Calculations on triisobutylaluminium adsorbed on a full inhibitor layer of (dimethylamino)trimethylsilane (bound by SiMe3(NMe2) → SiC5H14N* + ½ H2; 2.0 per nm²), less one molecule per cell, on bare W(110) slab (simulation cell cross-section 1.48 nm²) with transition-state theory on rev-vdW-DF2//r²SCAN+rVV10 (remark: not checked against measurements; with estimated vibrations) yield a Arrhenius activation energy of molecular desorption (250 °C) of 1.76 eV, a log10 of the rate constant of molecular desorption in s⁻¹ (150 °C) of -0.3, a log10 of the rate constant of molecular desorption in s⁻¹ (250 °C) of 3.8 and a log10 of the rate constant of molecular desorption in s⁻¹ (350 °C) of 6.5.